First-principles data

monoclinic Y3Zn11 (C2/m), neutral O_{i}, 28-atom simulation cell | BLYP | electronic DOS in a window of about ±0.4 eV centered on the Fermi energy 0.416 states/eV per atom